Calculated properties

According to r2SCAN+rVV10, the reaction N-H* + SiH3(NSi2H6) → N-SiH3* + disilazane on amorphous Si3N4 film surface with NH2 and NH site densities of 4.3 and 4.3 nm⁻², respectively (lateral cell area: 1.16 nm²) (remark: its edge-sharing tetrahedra may be unusually reactive; one patch of a glass that a learned potential made; the slab has a lower form) has a d(Si–N) of the new bond in the product of 1.70 angstrom.